When NiPd5Si3 [I-4m2, No. 119] is calculated with PBEsol, the density of states within about 0.2 eV of the Fermi level is 0.464 states/eV per atom.